Simulation summary

| formula | case | theory | remark | transition level below conduction band (0/-2) [eV] |
|---|---|---|---|---|
| interstitial oxygen in amorphous InGaZnO4 quenched at 270 K/ps | at a site where it rests at charge 0 as a peroxide ion, with O bonded to Zn at 2.00 Å, In at 2.09 Å, and O bonded to In at 2.12 Å, Zn at 2.27 Å, Zn at 2.32 Å | HSE | a learned potential made the glass; not checked against measurements, and a related check on crystals missed; the RPA puts such levels lower in energy; one site in one model; includes a lasting rearrangement of the glass | 1.11 |